Cs4Sn3S3 [Fmm2]
functional: PBEsol
cell volume per atom: 39.3 Å³ per atom

MoReS₂Se₂, nanosheet, under an in-plane biaxial strain of -0.8%
functional: PBE
mean density of states in a window of roughly ±0.2 eV centred on EF: 0.487 states/eV per atom
energy relative to the unstrained structure: 1.255 meV/atom
average in-plane stress σ2D (+ tensile, − compressive): -0.861 N/m

HfZr₄CN₄ [R3m, rhombohedral], (0001) in-plane biaxial strain of +3%
functional: rSCAN
mean density of states in a window of roughly ±0.2 eV centred on EF: 0.298 states/eV per atom

PdSe₂O₅ [C2/c, monoclinic]
functional: LDA
calculated bandgap: 0.79 eV

AlB4N5 [Cm]
functional: mBJ
average electron effective mass: 1.04 mₑ

HfW₇N₈ [Cmmm, orthorhombic], in the HfNb₇N₈ lattice
functional: r2SCAN
mean NN distance: 2.102 Å
average nearest-neighbor distance at the 6-coordinate W site: 2.235 Å

W₄S₃Se₅ [Cm, monoclinic], (100) in-plane biaxial strain of +0.75%
functional: HSE06@PBE
calculated lowest direct band-gap energy E_dir: 1.758 eV

Li₂ZnFeF₇ [Ima2, orthorhombic]
functional: PBE+U
cell volume per atom: 12.7 Å³ per atom

V₂TaNbC₄ [C2/m, monoclinic]
functional: PBEsol
theoretical density: 8.878 g cm⁻³
mean NN distance: 2.125 Å
a-axis lattice constant: 9.995 Å
length of lattice vector b: 3.051 Å
c-axis length: 5.282 Å
conventional unit-cell parameter β: 100.1 degrees

Ga2PAs [P3m1]
functional: PBEsol
Debye temperature ΘD from the average sound velocity: 374.7 K

Sc3AlN [Pm-3m]
functional: PBEsol
heat of formation: -1.17 eV atom⁻¹

rhombohedral elemental antimony, (0001) in-plane biaxial strain of +2%
functional: PBE
remark: doubtful
mean density of states in a window of roughly ±0.2 eV centred on EF: 0.057 states/eV per atom

Ta₂Nb₂TiC₅ [Cm, monoclinic], (010) in-plane biaxial strain of -2.4%
functional: PBE
a-axis lattice constant: 10.20 Å
length of lattice vector b: 3.196 Å
c-axis length: 7.534 Å
theoretical density: 10.19 g cm⁻³
mean NN distance: 2.155 Å
shortest Nb nearest-neighbour distance: 2.155 Å

In₈P₃As₅ [Pm, monoclinic], (001) in-plane biaxial strain of +2%
functional: r2SCAN
largest As–ligand distance in the first coordination shell: 2.678 Å
lattice strain Δd/d0 of the (001) planes: -1.138 %

RuCuAl₂ [P4/mmm, tetragonal], (100) in-plane biaxial strain of -1%
functional: PBE
lowest zone-center optical phonon frequency (negative if imaginary): 138.6 cm⁻¹

In₃GaAl₃As₇ [R3m, rhombohedral]
functional: MACE-MPA-0 (machine-learned potential)
lowest zone-center optical phonon frequency (negative if imaginary): 26.81 cm⁻¹

hafnium disulphide [Fm-3m, cubic]
functional: PBEsol
theoretical density: 6.946 g cm⁻³
mean NN distance: 2.661 Å
a-axis lattice constant: 6.145 Å
average nearest-neighbor distance at the 4-coordinate S site: 2.661 Å
experiment: HfS2 (hexagonal, P-3m1): density = 6.03 g/cm³ (theoretical density)

Ga₅AlP₄As₂ [Cm, monoclinic], (100) in-plane biaxial strain of -4.5%
functional: HSE06@PBE
calculated lowest direct band-gap energy E_dir: 2.010 eV

CdI2-type tin(IV) selenide, [11-20], [1-100] shear strain component = +2.25%
functional: PBE+D3(BJ)
remark: doubtful: the gap is so narrow that the bands may be inverted
hole eff. mass (directional harmonic avg.): 0.607 mₑ

lutetium orthophosphate [P6₂22, hexagonal], in the CePO₄ lattice
functional: PBEsol
mean NN distance: 1.704 Å
average nearest-neighbor distance at the 8-coordinate Lu site: 2.465 Å

SrTi₂SnO₆ [P4/mmm, tetragonal]
functional: r2SCAN
cell volume per atom: 12.0 Å³ per atom

Ba₂TiNbO₆ [P4/mmm, tetragonal], pressure: 5 GPa
functional: MACE-MPA-0 (machine-learned potential)
cell volume per atom: 13.4 Å³ per atom

SnSi4C5 [R3m], +2% biaxial strain in the (10-10) plane
functional: GFN1-xTB (tight binding)
remark: doubtful
average electron effective mass: 0.48 mₑ

Sn₂Si₄CGe₅ [Cm, monoclinic], pressure: 2 GPa
functional: r2SCAN
cell volume per atom: 20.9 Å³ per atom